Computed values

rVV10 predicts that AuBiNCl (space group R3m) has a ΔHf of 0.4 eV atom⁻¹.